{"formula": "Zr₂V₂CN", "sg": "P2/m", "xc": "SevenNet-0 (machine-learned potential)", "average volume per atom [Å3/atom]": 14}
{"formula": "Mo₂Cr₃Fe", "sg": "R-3m", "xc": "DFT (r2SCAN)", "formation enthalpy [eV per atom]": 0.3}